DFT results

Palladium replacing gold (next to 10 Au and 2 Cr) in CrAu$_{8}$ (#139) (sublattice concentration 1/24) was studied in GGA-PBEsol (remark: doubtful), where its total magnetic moment per cell equals 13.28 μ_B. Within HSEsol, a freestanding sheet of ZrPtSe$_{2}$Te$_{2}$ (#8) (2 monolayers) is found to have a calculated E$_{g}$ of 0.48 eV. Within HSE, Al$_{2}$TeSe$_{4}$ (#87) is found to have a formation enthalpy of -0.72 eV per atom. The (010) surface plane of Cu$_{2}$ZnSiO$_{4}$ (#12) (7.0-Å-thick slab) was studied in r²SCAN, where its calculated E$_{g}$ equals 1.22 eV. Cu$_{6}$Ag$_{4}$ZnCd (#38) was studied in GGA-PBEsol, where its D(E) averaged from about 0.4 eV below to about 0.4 eV above E$_{F}$ equals 0.286 states/eV per atom. Cadmium replacing palladium in NbPd$_{2}$ (#71) (sublattice concentration 1/18) was studied in HSE, where its D(E) averaged from about 0.4 eV below to about 0.4 eV above E$_{F}$ equals 0.464 states/eV per atom. Scandium replacing antimony (site 1 of 3) in hexagonal Sb$_{2}$Te (sublattice concentration 1/24) was studied in HSE06+D3(BJ) (remark: doubtful), where its D(E) averaged from about 0.4 eV below to about 0.4 eV above E$_{F}$ equals 0.181 states/eV per atom. A neutral tin monovacancy (4-fold site) in Sr$_{2}$Rh$_{4}$ZnSn$_{3}$ (#115) (supercell of 30 atoms) was studied in HSE, where its D(E) averaged from about 0.4 eV below to about 0.4 eV above E$_{F}$ equals 0.342 states/eV per atom. Within LDA, a freestanding sheet of alpha-ZrI$_{2}$ (#11) (4 monolayers) (remark: doubtful: the gap is so narrow that the bands may be inverted) is found to have an effective mass of electrons of 0.61 m0. Within r²SCAN, the (010) surface plane of Cs$_{4}$PtO$_{4}$ (#12) (13.2-Å-thick slab) is found to have a surface energy of 0.47 J m-2. Within GAM, a neutral Ba vacancy (site 1 of 3) in Ba3Mn2CoO9 (R3m) (30-atom cell, from the pure elements) (remark: doubtful: it includes the strain energy of another functional's geometry) is found to have a formation energy E$_{f}$ of 7.07 eV. hexagonal NdH3O3 was studied in LDA+U+SOC, where its highest spin magnetic moment among all atomic sites equals 2.773 μ_B and its magnitude of the largest atomic orbital magnetic moment equals 4.178 μ_B.